Simulation summary

hydroxylated monoclinic HfO2(-111), with 2.3 terminal OH and 2.3 bridging OH per nm², N atom (in C9H23HfN3; bonded to 2 C and Hf) of the adsorbed product of the step O-Hf(NEtMe)3* + O → O-Hf(NEtMe)2(NMeCHMe)* + OH (earlier: Hf(NEtMe)4 binds at O-H and loses NEtMe as HNEtMe), coverage 0.76 per nm² by r²SCAN ΔSCF on r²SCAN+rVV10 geometries (remark: its lab check passed, but had no case like this; the product may have lower forms) → EB(N 1s) (adsorbate-free surface E_vac = 0, calibrated to one experimental line) 402.96 eV
hydroxylated wurtzite ZnO(0001), with 5.6 bridging OH per nm², N atom (in H8NSi3; bonded to 3 Si, and to Zn of the surface) of reacted trisilylamine (split into H8NSi3 (on O and Zn) and H (on Zn)), coverage 0.92 per nm² by r²SCAN ΔSCF on r²SCAN+rVV10 geometries (remark: its lab check passed, but had no case like this; the slab has an unscreened polarization field; the slab's own field lowers the top's lines by roughly 0.2 eV against the substrate's; other products may be lower) → EB(N 1s) (adsorbate-free surface E_vac = 0, calibrated to one experimental line) 401.19 eV
α-cristobalite SiO2(101) with 4.9 NH2 per nm², surface N atom (bonded to H and Si, and to Al of the adsorbate; 0.1 Å below the adsorbate-free surface's top heavy atom) beside the adsorbed product of the step N-H* + AlMe2(OiPr) → N-AlMe(OiPr)* + CH4, coverage 0.61 per nm² by PBEsol ΔSCF on r²SCAN+rVV10 geometries (remark: its lab check passed, but had no case like this; one of several forms of this termination; the surface is metastable, as it has a lower form; the product may have lower forms) → EB(N 1s) (adsorbate-free surface E_vac = 0, calibrated to one experimental line) 401.66 eV
distorted cubic TaN(100) without adsorbates, N atom (in C6H18N3Sn; bonded to 2 C and Sn) of reacted Sn(NMe2)4 (split into C6H18N3Sn (on Ta) and C2H6N (on Ta)), surface coverage 0.65 nm⁻² by RPBE ΔSCF on r²SCAN+rVV10 geometries (remark: its lab check passed, but had no case like this; the thin slab distorts; the surface is metastable, as it has a lower form; the slab is probably too thin, so it may be 0.4 eV off; other products may be lower; the hole is probably overscreened in this small cell) → N 1s BE (vs. EF, one-point calibration to experiment) 398.79 eV, XPS chemical shift of N 1s from the substrate component 0.34 eV
clean TiN(100) surface, surface N atom (bonded to 5 Ti, and to B of the adsorbate; level with the adsorbate-free surface's top heavy atom) beside intact adsorbed BH3, surface coverage 0.86 nm⁻² by RPBE ΔSCF on r²SCAN+rVV10 geometries (remark: its lab check passed, but had no case like this) → N 1s BE (vs. EF, one-point calibration to experiment) 397.46 eV, XPS chemical shift of N 1s from the substrate component 0.24 eV
bare Ge(100), with buckled dimers (p(2×2)), N atom (bonded to 2 C and Ti; one of 2 alike) of intact adsorbed Ti(NMe2)4, coverage 0.78 per nm² by r²SCAN ΔSCF on r²SCAN+rVV10 geometries (remark: its lab check passed, but had no case like this; less sure, as electrons probably drifted into a level that the hole pulls down) → EB(N 1s) (adsorbate-free surface E_vac = 0, calibrated to one experimental line) 402.96 eV
amorphous InGaZnO₄ with 6.9 OH groups/nm², N atom (in C3H10NOSn; bonded to 2 C and Sn, and to Ga of the surface) of the adsorbed product of the step O-SnMe(NMe2)2* + H2O → O-SnMe(NMe2)(OH)* + HNMe2 (earlier: SnMe(NMe2)3 binds at O-H and loses NMe2 as HNMe2), surface coverage 0.86 nm⁻² by PBEsol ΔSCF on r²SCAN+rVV10 geometries (remark: its lab check passed, but had no case like this; one small patch, and a learned potential made the glass; the surface is metastable, as it has a lower form; the product may have lower forms) → EB(N 1s) (adsorbate-free surface E_vac = 0, calibrated to one experimental line) 404.03 eV
bare InP(110), N atom (in C2H6N; bonded to 2 C, and to P of the surface) of reacted Sn(NMe2)4 (split into C6H18N3Sn (on In) and C2H6N (on P)), coverage 0.68 per nm² by HSE06 ΔSCF on r²SCAN+rVV10 geometries (remark: its lab check passed, but had no case like this; other products may be lower) → EB(N 1s) (adsorbate-free surface E_vac = 0, calibrated to one experimental line) 403.73 eV
β-Si₃N₄ (101̄0) with surface densities of 4.5 nm⁻² for NH₂ and 4.5 nm⁻² for NH, surface N atom (bonded to 2 H and Si, and to In of the adsorbate; donating 2 H bonds to N; 0.1 Å above the adsorbate-free surface's top heavy atom) beside intact adsorbed InMe3, surface coverage 0.76 nm⁻² by HSE06 ΔSCF on r²SCAN+rVV10 geometries (remark: its lab check passed, but had no case like this) → EB(N 1s) (adsorbate-free surface E_vac = 0, calibrated to one experimental line) 402.45 eV, XPS chemical shift of N 1s from the substrate component 1.05 eV
bare Al(111) surface, N atom (bonded to O, and to 3 Al of the surface) of intact adsorbed NO, surface coverage 0.91 nm⁻² by PBEsol ΔSCF on r²SCAN+rVV10 geometries (remark: its lab check passed, but had no case like this; at best metastable, as a reacted form is lower) → N 1s BE (vs. EF, one-point calibration to experiment) 397.79 eV
clean AlN(101̄0) surface, N atom (in C2H6N; bonded to 2 C, and to Al of the surface) of reacted W(NtBu)2(NMe2)2 (split into C10H24N3W (on Al and N) and C2H6N (on Al)), surface coverage 0.59 nm⁻² by PBEsol ΔSCF on r²SCAN+rVV10 geometries (remark: its lab check passed, but had no case like this; other products may be lower) → EB(N 1s) (adsorbate-free surface E_vac = 0, calibrated to one experimental line) 402.62 eV, XPS chemical shift of N 1s from the substrate component 1.27 eV
amorphous Ta2O5 with 4.7 OH per nm², N atom (in C4H14N2OZr; bonded to H, 2 C and Zr; donating an H bond to O) of the adsorbed product of the step O-Zr(NMe2)3* + H2O → O-Zr(NMe2)2(OH)* + HNMe2 (earlier: Zr(NMe2)4 binds at O-H and loses NMe2 as HNMe2), coverage 0.79 per nm² by r²SCAN ΔSCF on r²SCAN+rVV10 geometries (remark: its lab check passed, but had no case like this; one small patch, and a learned potential made the glass; the surface is metastable, as it has a lower form; one NMe2 had taken a further hydrogen beforehand, which the equation doesn't show; the product may have lower forms) → EB(N 1s) (adsorbate-free surface E_vac = 0, calibrated to one experimental line) 404.72 eV